Calculated properties

tetragonal Al$_3$NiRu$_2$ (space group P4/mmm) | AM05 | density of states N(E) averaged over approximately E$_F$ ± 0.2 eV: 0.600 states/eV per atom
tetragonal AuNiP (space group P4/nmm) | HSE06 hybrid DFT | density of states N(E) averaged over approximately E$_F$ ± 0.2 eV: 0.577 states/eV per atom
hexagonal AlCu$_2$La (space group P6$_3$/mmc) | r2SCAN meta-GGA | density of states N(E) averaged over approximately E$_F$ ± 0.2 eV: 0.773 states/eV per atom
rhombohedral GaHf$_2$Si$_3$ (space group R$\bar{3}$m) | optB88-vdW | density of states N(E) averaged over approximately E$_F$ ± 0.2 eV: 0.519 states/eV per atom
rhombohedral CGeSi$_6$ (space group R3m), +2.4% axial strain in the [1$\bar{1}$00] direction | r2SCAN+SOC | density of states N(E) averaged over approximately E$_F$ ± 0.2 eV: 0.036 states/eV per atom
triclinic LuO$_2$ (space group P$\bar{1}$) | optB88-vdW | density of states N(E) averaged over approximately E$_F$ ± 0.2 eV: 0.467 states/eV per atom
LaYMo2B2N2 (space group P4mm) | rev-vdW-DF2 | density of states N(E) averaged over approximately E$_F$ ± 0.2 eV: 0.238 states/eV per atom
orthorhombic CuNiZn (space group Imma) | r2SCAN+rVV10 | density of states N(E) averaged over approximately E$_F$ ± 0.2 eV: 0.525 states/eV per atom
tetragonal LuOsSi$_3$ (space group I4mm) | revTPSS | density of states N(E) averaged over approximately E$_F$ ± 0.2 eV: 0.369 states/eV per atom
CoO$_2$Pt delafossite, (10$\bar{1}$0)-plane biaxial strain: +1.5% | DFT (PBEsol) (remark: doubtful: the average over energy may be far from the value at the Fermi level itself, and can even change the other way) | density of states N(E) averaged over approximately E$_F$ ± 0.2 eV: 0.216 states/eV per atom
tetragonal GaRhV (space group I4mm) | HSE06 hybrid DFT | density of states N(E) averaged over approximately E$_F$ ± 0.2 eV: 0.500 states/eV per atom | Fermi velocity averaged over the Fermi surface: 4.496 10⁵ m/s
hexagonal S$_2$Te$_2$TiV (space group P$\bar{6}$m2), constrained to the TiMoS$_2$Te$_2$ lattice | vdW-DF-C09 | density of states N(E) averaged over approximately E$_F$ ± 0.2 eV: 0.735 states/eV per atom | spin polarization around the Fermi energy: 5.76 % | largest atomic spin magnetic moment: 0.891 μ_B
cubic Au$_3$Cu (space group Pm$\bar{3}$m), (110)-plane biaxial strain: -1% | DFT (PBEsol) (remark: doubtful: the k-mesh, or the interpolation on it, may be too coarse) | density of states N(E) averaged over approximately E$_F$ ± 0.2 eV: 0.301 states/eV per atom | Fermi velocity averaged over the Fermi surface: 8.418 10⁵ m/s
cubic InPd$_3$ (space group Pm$\bar{3}$m), (111)-plane biaxial strain: -1.5% | DFT-LDA | density of states N(E) averaged over approximately E$_F$ ± 0.2 eV: 0.785 states/eV per atom | Fermi velocity averaged over the Fermi surface: 3.695 10⁵ m/s | energy difference ΔE with respect to the unstrained lattice: 7.093 meV per atom | average in-plane stress (tensile positive): -5.189 GPa
HfNi2Si2 (space group I4/mmm), +1% uniaxial strain along [001] | DFT (PBEsol) | density of states N(E) averaged over approximately E$_F$ ± 0.2 eV: 0.555 states/eV per atom | Drude ħω_p (rms average over x, y and z): 5.338 eV | free-carrier plasma energy in the ab plane: 4.630 eV | c-axis Drude plasma frequency: 6.529 eV | orientationally averaged ρλ figure of merit: 9.668 10⁻¹⁶ Ω m² | ρλ perpendicular to the c-axis: 11.80 10⁻¹⁶ Ω m²
MoGe (space group P4/nmm) | r2SCAN meta-GGA | density of states N(E) averaged over approximately E$_F$ ± 0.2 eV: 0.281 states/eV per atom | Fermi velocity averaged over the Fermi surface: 4.471 10⁵ m/s | Drude ħω_p (rms average over x, y and z): 3.377 eV | free-carrier plasma energy in the ab plane: 3.567 eV | orientationally averaged ρλ figure of merit: 24.11 10⁻¹⁶ Ω m² | ρλ perpendicular to the c-axis: 21.64 10⁻¹⁶ Ω m²